crystal  symmetry  system  experiment  method  result
ordered MoSSe0.25Te0.75  Cm, no. 8  Te_S^{0} center (site 2 of 4), periodic cell with 24 atoms  -  PBE0@PBE  calculated largest energy gap near the Fermi level 1.742 eV; calculated energy of the lowest unoccupied state relative to the highest occupied state 1.742 eV
ZnO  I4/m  (110) surface, 17.4 Å film  ZnO (P63mc): electron affinity 4.2 eV (approximate value)  vdW-DF2  electron affinity 5.02 eV